Calculated properties

| compound | space group | case | theory | AMSET electron drift mobility at room temperature [cm²/(V s)] | AMSET electron mobility along the second-best axis at room temperature [cm²/(V s)] | Fröhlich scattering fraction for electrons in the impurity-free crystal at room temperature [%] | inverse electron lifetime due to polar phonons in the impurity-free crystal at room temperature [per ps] | electron mobility at n = 10¹⁹ cm⁻³ and 300 K (AMSET) [cm²/(V s)] | electrical conductivity at an electron concentration of 10¹⁹ cm⁻³ and 300 K (AMSET) [S/cm] |
|---|---|---|---|---|---|---|---|---|---|
| RbSnSiH | P3m1 | temperature: 300, bands: hse06, carriers: electrons, doping: 19 | AMSET (r²SCAN's bands fitted to HSE06's, with spin-orbit coupling) | 608 | 858 | 85 | 21.2 | 449 | 719 |
| InSCl | P2<sub>1</sub>/m | temperature: 300, bands: hse06, carriers: electrons, doping: 19 | AMSET (r²SCAN's bands fitted to HSE06's, with spin-orbit coupling) | 54 | 59 | 99 | 105.9 | 108 | 173 |